DFT results

Task: estimate the RPBE//rev-vdW-DF2 result for the surface reaction MoCl₅_ad → MoCl₄_ad + Cl_ad on Si-terminated MoSi₂(112) (tetragonal phase) in the presence of 5.6 coadsorbed I per nm² (in-plane cell area 1.24 nm²) (remark: the surface itself rearranges; the layer rearranges into a higher form than its reference, and a lower one may exist; the search may have missed a lower arrangement of the layer; the reactant is unbound in this method, so this means little; the top lies below the separated reactants or products).
Answer: activation barrier from the adsorbed reactant -0.02 eV

Q: What does LAK on r2SCAN geometries give for an O atom (bonded to 4 Zn at 1.92 to 2.16 Å) in amorphous In-Zn oxide (In:Zn = 1:3) (defect-free, quenched sample 5) (remark: such values missed their lab check; a learned potential made the glass)?
A: The quadrupole coupling C_Q of ¹⁷O is -2.72 MHz.

Q: What does r2SCAN+rVV10 give for a 2-atom Ta cluster on α-cristobalite SiO2(101) with 2.4 OSiMe3 and 2.4 OH per nm² (lowest heaped or upright form) (remark: may include a change of the surface itself; an atom lies within the surface)?
A: The shortest Ta-Ta distance within the cluster is 2.21 Å, the shortest distance to a surface H atom is 2.18 Å, the net Bader charge on the cluster is 0.33 e, the net Hirshfeld spin moment on the cluster is 1.7 μB and the adhesion energy against the free cluster frozen in this shape (positive if bound) is 1.40 eV.

Task: estimate the r2SCAN+rVV10 result for an Al atom (in C2H6AlCl; bonded to 2 C and Cl, and to F of the surface) of reacted AlMe2Cl (turned into C2H6AlClF (with F from the slab, on Si)) on F-terminated Si(111) (one F per top-layer Si atom) (adsorbed at an areal density of 0.87/nm²) (remark: an idealized termination; other products may be lower).
Answer: bond length Al-C 1.93 Å, bond length Al-Cl 2.54 Å, bond length Al-F (to the surface) 1.72 Å and height above the adsorbate-free surface's top heavy atom 1.6 Å

Task: estimate the r2SCAN + one-dimensional multiphonon theory with HSE06 coupling result for the hydrogen–scandium complex (Hᵢ–Sc(Al)) in wurtzite AlN (No. 186) (total magnetic moment 0 μB for q = +1 and 1 μB for q = 0, metastable configuration at q = 0) (remark: one charge is never the lowest (negative U); such values missed their lab check badly, and real capture can be far faster).
Answer: direct multiphonon capture cross-section at 300 K (electron capture at charge +1) 8e-14 cm²

Task: estimate the HSE06 result for Mg on Si's site next to Sc on Si's site in 4H-SiC (P63mc) (4H polytype, charge -1, spin 1, on the hexagonal site of Si and the quasi-cubic site of Si, about C1 symmetry, nucleus: Sc with 4 C at 2.10 to 2.18 Å, part of the defect, 2.1 Å from the atom with the most spin) (remark: not checked against measurements; the ground state is unsure).
Answer: quadrupole coupling eQVzz/h of ⁴⁵Sc 9.91 MHz and field-gradient asymmetry η 0.24

Task: estimate the PBEsol ΔSCF on r2SCAN geometries result for the chlorine–silver complex (Cl(Te)–Ag(Cd)) in sphalerite-type CdTe (charge 0, atom: Ag with 3 Te at 2.71 Å, part of the defect) (remark: such values missed their lab check, which had only other elements).
Answer: core-level Ag 3d binding-energy shift (relative to Ag on Cd's site at charge -1) 0.47 eV

Q: What does HSE06 ΔSCF on r2SCAN+rVV10 geometries give for a C atom (in a molecule with no bond to the surface; bonded to N and 3 C; one of 2 alike) of intact adsorbed Mo(NtBu)2(NMe2)2 on NH₂- and NH-covered beta-phase Si₃N₄(0001) (6.0 and 6.0 per nm², respectively) (adsorbed at an areal density of 0.67/nm²) (remark: not checked against measurements)?
A: The core-level C 1s binding-energy shift (relative to C bonded to N and 3 C in gaseous Mo(NtBu)2(NMe2)2) is -0.37 eV.

Q: What does B2GP-PLYP-D3(BJ)//ωB97X-D3(BJ) give for the gas-phase dissociation W(CO)4(py) → W(CO)3(py) + CO (py: pyridine) (remark: not checked against measurements)?
A: The bond dissociation energy at 0 K is 1.91 eV.

Q: What does PBEsol on r2SCAN geometries give for Sn on Zr's site in ZrB2 (P6/mmm) (remark: not checked against measurements; may not be converged with the cell's size)?
A: The solution energy (against bulk Sn and bulk Zr) is 6.50 eV.

Task: estimate the r2SCAN result for an O atom (bonded to 2 In and 1 Ga; 2.23 Å from the defect) at an O vacancy (charge +2; the missing O was bonded to 2 Ga; nearest metals Ga at 1.6 Å, Ga at 2.7 Å, Zn at 2.8 Å, Ga at 3.1 Å and In at 3.5 Å) in amorphous multicomponent oxide with In, Ga and Zn cations in a mole ratio of 1:3:2 (remark: such values missed their lab check; a learned potential made the glass; includes a lasting rearrangement of the glass).
Answer: quadrupole coupling C_Q of ¹⁷O 5.12 MHz and field-gradient asymmetry η 0.68

Task: estimate the rev-vdW-DF2 result for the reaction Ru(CH2CHCHCH2)(PhEt)* + O* → Ru(cyclo[C(CH2CH2)CHCHCHCHCH])(CH2CHCHCH2)* + OH* on Ru(10-15) precovered with 5.9 O per nm² (1.69 nm² cell, PhEt: ethylbenzene) (remark: this method missed its lab check on clean surfaces' barriers; the layer rearranges into a higher form than its reference, and a lower one may exist; the search may have missed a lower arrangement of the layer; further bonds break past the saddle).
Answer: activation barrier from the separately adsorbed reactants 1.45 eV

Q: What does harmonic transition-state theory on RPBE//rev-vdW-DF2 give for the reaction Al(CH3)* → Al* + CH3* on Al/Rh-terminated RhAl(110) precovered with 5.9 Al(CH3) per nm² (1.01 nm² cell) (remark: the layer rearranges into a higher form than its reference, and a lower one may exist; the barrier may be too high, as the path starts above the reactants' lowest state; the saddle has no imaginary mode on a rigid slab)?
A: The log10 of the backward rate constant in s⁻¹ (300 °C, per site at unit coverages) is 10.9.

Task: estimate the LAK on r2SCAN geometries result for a Ga atom (bonded to 4 O at 1.82 to 1.88 Å) in amorphous multicomponent oxide with In, Ga and Zn cations in a mole ratio of 2:1:3 (quenched, defect-free, sample ID 7) (remark: such values missed their lab check; a learned potential made the glass).
Answer: quadrupole coupling C_Q of ⁷¹Ga -6.4 MHz

Task: estimate the r2SCAN result for an added Al atom (bonded to 6 O at 1.89 to 2.11 Å; 2.1 Å into the amorphous Al2O3 from the electrode's outer plane) at Al on N's site (2.1 Å into the amorphous Al2O3 from the electrode's outer plane) in a stack of amorphous Al2O3 between TiN(001) electrodes with 5.2 more O per nm² (remark: one small model of the interface; the stack has a lower, rebuilt form; includes a wider rearrangement of the stack; atoms move off their sites).
Answer: Bader charge of Al (ground state) 2.59 e and gain of electrons on the atom with a core hole (in the bands within about 1 eV of the Fermi level) 0.02

Task: estimate the transition-state theory on HSE06-D3(BJ)//r2SCAN+rVV10 result for the reaction AsH2C(CH3)3(g) + Cl* → AsHC(CH3)3* + HCl(g) (exchange with a surface group; the molecule's H atom bonds to the surface group's Cl atom, and the rest of the molecule stays on the surface) at a surface In atom on otherwise clean 2×2-reconstructed InP(111)A (with an H-terminated P neighbour, 1.80 nm² supercell) (remark: not checked against measurements; the products lie above the transition state).
Answer: log10 of the rate constant of crossing the barrier in s⁻¹ (from the adsorbed state, 400 °C) 2.8, log10 of the rate constant of crossing the barrier in s⁻¹ (from the adsorbed state, 550 °C) 4.6 and log10 of the rate constant of crossing the barrier in s⁻¹ (from the adsorbed state, 700 °C) 5.9

Task: estimate the HSE06-D3(BJ) on r2SCAN+rVV10 geometries result for one H2O molecule on free-standing graphene with a four-atom hole (one C and its three neighbours) (remark: r2SCAN+rVV10 missed its lab check on the few such cases measured; partly strain, at r2SCAN+rVV10's lattice constant).
Answer: energy relative to the free gas (at the transition state for passing through) 2.88 eV

Task: estimate the HSE06 (partly with r2SCAN force constants) + T-matrix and Boltzmann transport result for H on N's site in BN (F-43m) (neutral, H relaxed off the site, 1e20 defects/cm³) (remark: the same calculation in r2SCAN missed its lab check; from a small supercell, whose images affect the defect strongly; rough, as a distortion around the defect is nearly unstable).
Answer: mean phonon-defect scattering rate from the force-constant change alone (3 THz) 1.3 ns⁻¹, mean phonon-defect scattering rate from the force-constant change alone (4 THz) 9.6 ns⁻¹, mean phonon-defect scattering rate from the force-constant change alone (6 THz) 240 ns⁻¹, mean phonon-defect scattering rate from the force-constant change alone (8 THz) 36 ns⁻¹, mean phonon-defect scattering rate from the force-constant change alone (12 THz) 180 ns⁻¹ and mean phonon-defect scattering rate from the force-constant change alone (16 THz) 140 ns⁻¹

Task: estimate the rev-vdW-DF2 result for an ordered monolayer of the alkyne C6H10 (R-C≡CH → RCC* + ½ H2, R = butyl) on adsorbate-free Al(111) surface (grafting density 3.63 molecules/nm², 1 per simulation cell).
Answer: number of gauche bonds in the tails 0 per cell, mean number of bonds to the surface 2 per molecule and mean bond length from the molecule's C to the surface's Al 2.18 Å

Q: What does HSE06-D3(BJ)//r2SCAN+rVV10 give for the etch step (*Ge)GeH2Cl + HCl(g) → *GeH + GeH2Cl2(g) (HCl breaking the last Ge-Ge back bond) on Ge(111), with one H on each top Ge atom (1.25 nm² cell) (remark: its k-points omit Γ, so the gap may be too wide)?
A: The calculated gap of the thin slab with its surface states (before the step) is 1.82 eV, the highest occupied level of the slab (before the step, relative to vacuum) is -5.11 eV, the lowest unoccupied level of the slab (before the step, relative to vacuum) is -3.29 eV, the calculated gap of the thin slab with its surface states (at the transition state) is 1.59 eV, the calculated gap of the thin slab with its surface states (after the step, with any gaseous product gone) is 1.82 eV and the highest occupied level of the slab (after the step, with any gaseous product gone, relative to vacuum) is -4.87 eV.

Task: estimate the ωB97M-V//r2SCAN+rVV10 result for the reaction Ga* + F* + Zn(C2H5)2(g) → Ga(C2H5)* + ZnF(C2H5)(g) at a top Ga atom (originally bonded to 5 F) on amorphous GaF₃ (a-GaF₃) (surface area of 1.39 nm² per cell) (remark: not checked against measurements; one site of one small amorphous model).
Answer: reaction energy of the ligand's uptake -0.99 eV

Q: What does HSE06 ΔSCF on r2SCAN geometries give for an O atom (of a hydroxyl; neighbours Ga at 1.96 Å (which has 4 O), Ga at 2.04 Å (5 O); H at 0.966 Å; 0.97 Å from the defect) at interstitial H (charge -1; as a hydroxyl; nearest metals Ga at 2.5 Å, Zn at 2.5 Å, Ga at 2.6 Å, Ga at 2.7 Å and Ga at 2.9 Å) in amorphous GaZnO_x (Ga/Zn = 5/1) (remark: a learned potential made the glass; metals trap two of the electrons; without the cell's charged background, about 0.2 eV higher per unit of positive charge)?
A: The core-level O 1s binding-energy shift (relative to its element's mean in the defect-free film) is -0.03 eV.

Q: What does r2SCAN+rVV10 give for polar orthorhombic (Pca21) ZrO₂ with Y on 12.5% of the cation sites and compensating vacancies on 3.12% of the O sites ((001) film, equibiaxial strain -2%, one SQS realization, cell contents Zr₂₈Y₄O₆₂) (remark: a more distorted form of the stress-free polar phase is lower)?
A: The density is 5.989 g/cm³ and the effective polar phonon frequency is 258 cm-1.

Q: What does HSE06 on r2SCAN geometries give for phosphorus-doped ZnSe (F-43m) with a dopant concentration of 6.9×10²⁰ atoms/cm³ (3.12% of the selenium replaced) (periodic neutral impurities, r2SCAN lattice of the undoped host, spin-orbit coupling neglected) (remark: not checked against measurements)?
A: The shift of the valence band edge on doping (aligned at the host's cores) is 0.154 eV, the spectral weight kept by the valence band edge is 90 %, the share of the valence band edge on P is 9.3 %, the shift of the conduction band edge on doping (aligned at the host's cores) is 0.078 eV, the spectral weight kept by the conduction band edge is 99 % and the share of the conduction band edge on P is 1.5 %.

Q: What does HSE06+rVV10 on r2SCAN+rVV10 geometries give for one In adatom on free-standing monolayer 1H-MoS₂ with two S vacancies, one per face at the closest possible separation, under 6% biaxial tensile strain (remark: the same calculation in r2SCAN+rVV10 missed its lab check)?
A: The binding energy (at its deepest site, against the free atom, positive if bound) is 5.06 eV and the energy relative to an adatom on the pristine sheet (at its deepest site) is -2.49 eV.

Q: What does optB86b-vdW on r2SCAN geometries give for vacancy-assisted hafnium migration in Ag (No. 225) (occupying the Ag lattice site, associated with a missing Ag atom) (remark: not checked against measurements)?
A: The migration barrier (in all three dimensions) is 0.97 eV, the top of the highest hop in which the guest moves (above the lowest guest-vacancy pair) is 0.97 eV and the solute-vacancy binding energy (positive if they attract) is -0.01 eV.

Task: estimate the HSE06 result for the tin–lithium complex (Sn(In)–Li(Zn)) in InGaZnO₄ (No. 10) (cations ordered, In site, first shell of 6 O with mean distance 2.19 Å, m_tot = 1 μB at q = +1 and 0 μB at q = 0, metastable (not lowest-energy) state at q = +1) (remark: the pair isn't bound at some charges).
Answer: mass-weighted displacement ΔQ between the charge states (+1/0) 2.73 amu^½ Å and largest displacement of an atom between the charge states (+1/0) 0.15 Å

Q: What does LAK ΔSCF on r2SCAN geometries give for an O atom (neighbours In at 2.14 Å (which has 5 O), In at 2.20 Å (6 O), In at 2.26 Å (6 O), In at 2.27 Å (5 O); 3.6 Å from the defect) at an O vacancy (charge +2; the missing O was bonded to 3 In; nearest metals In at 2.3 Å, In at 2.4 Å, In at 2.8 Å, In at 3.6 Å and In at 3.6 Å) in amorphous In-Ga-Zn oxide (In:Ga:Zn = 4:1:1) (remark: not checked against measurements; a learned potential made the glass; includes a lasting rearrangement of the glass; without the cell's charged background, about 0.2 eV higher per unit of positive charge)?
A: The core-level O 1s binding-energy shift (relative to its element's mean in the defect-free film) is 0.21 eV.

Task: estimate the HSE06 on r2SCAN geometries result for a Zn atom (bonded to 4 O and 1 H; to 4 O without the defect; 1.87 Å from the defect) at an O vacancy holding one H (charge +1; as H on metal; the missing O was bonded to 2 Ga and 1 Zn; nearest metals Ga at 1.8 Å, Zn at 1.9 Å, Ga at 2.8 Å, Ga at 3.2 Å and In at 3.5 Å) in amorphous multicomponent oxide with In, Ga and Zn cations in a mole ratio of 10:1:1 (remark: such values missed their lab check; a learned potential made the glass).
Answer: quadrupole coupling C_Q of ⁶⁷Zn -16.2 MHz

Task: estimate the LDA result for (Y, Sb) co-doped anatase TiO₂ (1 Y_Ti + 1 Sb_Ti in 16 f.u.) (energetically preferred among sampled configurations, mechanically free, C2 structure, axes a ≤ b of the anatase parent cell) (remark: not checked against measurements; the cell is polar, so this may be a frozen ferroelectric's response; includes local shifts around the defects).
Answer: ionic polarization from formal charges 1.3 μC/cm²

Q: What does HSE06-D3(BJ)//r2SCAN+rVV10 give for the reaction GeCl2(g) + Cl* → GeCl3* (insertion in a surface bond) at a surface Sn atom next to Ge on Cl-covered Ge(001)-2×1 (2.56 nm² cell) (remark: not checked against measurements)?
A: The adsorption energy before reaction (negative if bound) is -0.50 eV and the reaction energy (from the separated reactants to the product) is -0.91 eV.

Task: estimate the harmonic transition-state theory on RPBE//rev-vdW-DF2 result for on-surface decomposition Co(CH₃CH(CH₃)NC(CH₃)NC(CH₃)CH₃)* → Co* + CH₃CH(CH₃)NC(CH₃)NC(CH₃)CH₃* over Co/Si-terminated CoSi(100) (remark: the path may rise further; only an estimate, as no saddle converged).
Answer: log10 of the forward rate constant in s⁻¹ (200 °C) 2.5, log10 of the forward rate constant in s⁻¹ (300 °C) 4.3, log10 of the forward rate constant in s⁻¹ (400 °C) 5.6 and log10 of the backward rate constant in s⁻¹ (300 °C, per site at unit coverages) 9.8